r2SCAN + spin-orbit coupling + Boltzmann transport with a constant mean free path run on CuSe2 (space group Pnnm), r2SCAN structure, axes c < a < b (remark: not checked against measurements) finished: transverse orbital magnetoresistance Δρ/ρ at Bλ = 100 T nm (averaged over three axes) = 0.62 %, transverse orbital magnetoresistance Δρ/ρ at Bλ = 1000 T nm (averaged over three axes) = 18 %, longitudinal orbital magnetoresistance Δρ/ρ at Bℓ = 100 T nm, averaged over three axes = 0.20 %, longitudinal orbital magnetoresistance Δρ/ρ at Bℓ = 1000 T nm, averaged over three axes = 6.8 %
HSE06 + Boltzmann transport with a constant mean free path run on tetragonal TaNi3, after r2SCAN structural relaxation (remark: not checked against measurements) finished: transverse orbital magnetoresistance Δρ/ρ at Bλ = 100 T nm (averaged over three axes) = 0.19 %, transverse orbital magnetoresistance Δρ/ρ at Bλ = 1000 T nm (averaged over three axes) = 12 %, longitudinal orbital magnetoresistance Δρ/ρ at Bℓ = 100 T nm, averaged over three axes = 0.15 %, longitudinal orbital magnetoresistance Δρ/ρ at Bℓ = 1000 T nm, averaged over three axes = 10 %